Within DFT-PBE, Si (Ia-3) (remark: doubtful: it includes the strain energy of another functional's geometry) is found to have an energy relative to the diamond structure of 158.3 meV/atom.